Calculated properties

C in Fd-3m, cleavage through a sheet of interstitial H in the (111) plane, 18.24 H per nm² or 1 per primitive cell of the plane, neutral cell, cut between atomic planes 1.54 Å apart; DFT (r2SCAN) (remark: the electronic state may change as the cut opens; the guests by themselves already part the crystal); maximum local magnetic moment at a rigid opening of 0.25 Å 0.51 Bohr magnetons; maximum local magnetic moment at a rigid opening of 0.45 Å 0.51 Bohr magnetons; maximum local magnetic moment at a rigid opening of 0.65 Å 0.51 Bohr magnetons; maximum local magnetic moment at a rigid opening of 0.9 Å 0.51 Bohr magnetons; maximum local magnetic moment at a rigid opening of 1.4 Å 0.52 Bohr magnetons; maximum local magnetic moment at a rigid opening of 2.2 Å 0.52 Bohr magnetons
ferroelectric orthorhombic ZrO2, Ce_Zr center; r2SCAN with HSE06 band edges (remark: less sure for a partly filled d or f shell; the host's gap may be too narrow; not checked against measurements); transition level ε(0/−1) measured from the VBM 3.69 eV; transition level ε(0/−1) measured down from the CBM 1.81 eV
interstitial H near the interface of amorphous HfO2 on amorphous In3GaZn2O8, 6.2 Å into the amorphous HfO2 from interface 2, bonded to 1 O at charge +1, bonded to 3 Hf at charge -1; HISS (remark: one site in one model; one charge is only metastable; the same calculation in HSE06 missed its lab check); Fermi level above the amorphous In3GaZn2O8 VBM at which charge states +1 and -1 have equal formation energy 4.49 eV
dissociation of SiOF(OH) into SiO(OH) and F in the gas phase; PBE0-D3(BJ)//ωB97X-D3(BJ) (remark: not checked against measurements); BDE at 0 K 6.09 eV
amorphous oxide of In and Zn in the atomic ratio 1:5, Zn atom (bonded to 4 O; 3.45 Å from the defect) at interstitial H (charge -1; as H on metal; nearest metals Zn at 1.6 Å, Zn at 1.9 Å, Zn at 2.4 Å, Zn at 2.4 Å and Zn at 2.9 Å); HSE06 on r2SCAN geometries (remark: such values missed their lab check; a learned potential made the glass; usually not the lowest form at this charge; the sign means little, as η is near 1); C_Q(⁶⁷Zn) 9.9 MHz
amorphous In-Ga-Zn oxide (In:Ga:Zn = 3:1:2), O atom (bonded to 3 In; 3.12 Å from the defect) at an O vacancy (charge 0; the missing O was bonded to 2 In and 1 Ga; nearest metals In at 1.7 Å, In at 1.9 Å, Ga at 2.3 Å, In at 3.3 Å and In at 3.7 Å); LAK on r2SCAN geometries (remark: such values missed their lab check; a learned potential made the glass; it may ionize in a larger cell); C_Q(¹⁷O) 5.69 MHz
Si(111):H, one H on each top Si atom, after substituting Cl for 2.6 H per nm², 1.15 nm² slab cell; r2SCAN+rVV10 (remark: this method missed its lab check on level shifts); E_VBM − E_vac of the slab -5.48 eV; CBM of the slab vs. vacuum -4.20 eV
amorphous In-Ga-Zn oxide (In:Ga:Zn = 1:4:1), In atom (bonded to 5 O; 2.84 Å from the defect) at an O vacancy (charge +2; the missing O was bonded to 3 Ga; nearest metals Ga at 1.8 Å, Ga at 2.1 Å, Ga at 2.3 Å, In at 2.8 Å and Ga at 3.3 Å); DFT (r2SCAN) (remark: such values missed their lab check, which had only other elements; a learned potential made the glass; includes a lasting rearrangement of the glass); QCC C_Q for In-115 -95 MHz; quadrupolar asymmetry parameter η_Q 0.86
the reaction CHNH2* → CHNH* + H* on Ni/Si-terminated NiSi(111); rev-vdW-DF2 (remark: not checked against measurements); reaction energy with each species adsorbed separately -0.34 eV
hexagonal wurtzite Al0.75Sc0.25N having Zn on 6.25% of its cation sites and compensating vacancies on 2.08% of its N sites, single-domain, fully relaxed Al33Sc12Zn3N47 supercell, one special quasi-random structure; r2SCAN+rVV10 (remark: not checked against measurements); piezoelectric tensor element e33 2.03 C m⁻²; piezoelectric tensor element e31 -0.63 C m⁻²; piezoelectric tensor element e15 -0.29 C m⁻²; clamped-film piezoelectric coefficient e31,f -1.65 C m⁻²
ZrO2:Ti (Pca2₁, Ti on 6.25% of cation sites), (111) layer biaxially strained by +1%, one Zr30Ti2O64 quasirandom cell, no configurational averaging; r2SCAN+rVV10; mean Born dynamical charge of Ti 5.34 e; mean Born dynamical charge of Zr 5.39 e; mean Born dynamical charge of O -2.70 e
amorphous oxide of In and Ga in the atomic ratio 3:1, Ga atom (bonded to 4 O at 1.81 to 1.91 Å), quenched, defect-free, sample ID 1; LAK on r2SCAN geometries (remark: such values missed their lab check; a learned potential made the glass); nuclear quadrupole coupling constant C_Q of ⁷¹Ga -14.2 MHz
hydrogenated amorphous carbon (a-C:H) with 36% H (modelled as C96H54), one CO2 molecule; transition-state theory on r2SCAN on r2SCAN+rVV10 geometries (remark: not checked against measurements; the glass is a bond-switching model; for the intact gas, which may also react with the glass; uncertain by an order of magnitude or more; a real film may be far more permeable); 5-cell median of log₁₀ permeability at 200 °C in the dilute limit, with permeability in mol·m/(m²·s·Pa) -40.7; 5-cell median of log₁₀ permeability at 400 °C in the dilute limit, with permeability in mol·m/(m²·s·Pa) -33.4
hydroxylated anatase TiO2(001) surface (4.7 terminal OH/nm²), N atom (in C5H16NSi, which has no bond to the surface; bonded to H, 2 C and Si; donating an H bond to O) of reacted SiMe3(NMe2) (turned into C5H16NSi (with H from the slab, with no bond to the surface)), surface coverage 0.78 nm⁻²; r2SCAN ΔSCF on r2SCAN+rVV10 geometries (remark: its lab check passed, but had no case like this; the real surface's full reconstruction is left out; other products may be lower); N 1s binding energy (referenced to the vacuum level of the adsorbate-free surface, calibrated to one measured line) 406.60 eV
interstitial H near the interfaces of HfO2 over SiO2 on Si(110), 1.7 Å into the amorphous SiO2 from interface 4, the lower (110) face of Si against SiO2, bonded to 1 O at charge +1, bonded to 2 Hf at charge -1; hybrid DFT (HSE06) (remark: one site in one model; one charge is only metastable; the H stays a proton, with its electrons on the stack's own atoms; a charge may be bound only by the small cell; this method missed its lab check; includes rebonding); vertical transition level relative to the Si valence band maximum, q = 0 → +1 0.87 eV; ionic relaxation energy in charge state +1 after a vertical transition from charge state 0 0.64 eV; configuration-coordinate difference ΔQ between the +1 and 0 charge states 4.8 amu^½ Å
clean W(110) surface, reaction Ru(EtCp)2 → Ru(EtCp)* + EtCp* (Ru(EtCp)2 = bis(ethylcyclopentadienyl)ruthenium) at a full inhibitor layer of butanal (bound by butanal → C4H7O* + ½ H2; 4.0 per nm²), surface cell area 1.48 nm², p = 10 Pa; transition-state theory on r2SCAN+rVV10 (remark: not checked against measurements; from a constrained structure, not a true saddle; the final products' energy is unknown; the inhibitors move aside, over an unknown barrier; with estimated vibrations); log10 of the net turnover frequency in s⁻¹ at 150 °C, neglecting competing reactions -59.6; log10 of the net turnover frequency in s⁻¹ at 250 °C, neglecting competing reactions -48.6; log10 of the net turnover frequency in s⁻¹ at 350 °C, neglecting competing reactions -41.0
Co⁺ + OH + 2e⁻ product channel in the electron ionization of gas-phase Co(OH); B2GP-PLYP-D3(BJ)//ωB97X-D3(BJ) (remark: not checked against measurements); thermochemical threshold at 0 K 10.57 eV
gaseous HfCl(NH2)⁻, doublet, anion of: amidochlorohafnium; ωB97X-D3(BJ); zero-point energy 0.638 eV; lowest harmonic frequency 47 cm⁻¹; max. harmonic vib. freq. 3650 cm⁻¹
sinoite (Si2N2O), O_N center, charge 0, spin 1/2, about C1 symmetry, nucleus: N with 3 Si at 1.73 to 1.74 Å, 2.67 Å from the atom with the most spin; r2SCAN on HSE06 geometries (remark: this charge is never the stable one; in a test radical the isotropic part was over 25% off the all-electron value); ¹⁴N Fermi contact hyperfine constant 10.1 MHz; dipolar hyperfine coupling T of ¹⁴N (A∥ = A_iso + 2T) 2.65 MHz
ZB InP, Rh_In center; r2SCAN+rVV10 (remark: the spin is unsure); number of unpaired electrons in the +2 charge state 0.0; number of unpaired electrons in the +1 charge state 1; μ_Rh in the PAW sphere at defect charge state q = +1 0.39 Bohr magnetons
CH3CCH2(ads) → CH3CCH(ads) + H(ads) on CoSi(100) with mixed Co/Si termination; RPBE//rev-vdW-DF2 (remark: not checked against measurements); reaction energy with each species adsorbed separately 0.71 eV
amorphous InGaZnO_x (In/Ga/Zn molar ratio 1/3/6), Zn atom (bonded to 4 O; 3.84 Å from the defect) at an O vacancy holding two H (charge 0; as two H on metals; the missing O was bonded to 1 Ga and 3 Zn; nearest metals Ga at 1.9 Å, Zn at 2.0 Å, Zn at 2.0 Å, Zn at 2.3 Å and Ga at 3.4 Å); LAK on r2SCAN geometries (remark: such values missed their lab check; a learned potential made the glass; the sign means little, as η is near 1); C_Q(⁶⁷Zn) 22.1 MHz
alpha-quartz SiO2 in P3221, P_Si center, N↑ − N↓ equivalent to 1 μB at q = 0 and 0 μB at q = -1, higher-lying local minimum at q = -1; r2SCAN + one-dimensional multiphonon theory with HSE06 coupling (remark: one charge is never the lowest (negative U); other routes probably dominate; such values missed their lab check badly, and real capture can be far faster); direct non-radiative multiphonon capture cross-section for holes at 300 K, defect initially in charge state -1 3.3e-24 cm²
reaction [GaF4(H2O)2]⁻ (octahedral, singlet) → [GaF4(H2O)]⁻ (trigonal bipyramidal, singlet) in water, stoichiometry completed with H₂O(l); PBE0-D3(BJ)/SMD//B3LYP-D4 with no outer waters (remark: not checked against measurements); standard Gibbs free energy change at 25 °C -10.8 kJ mol⁻¹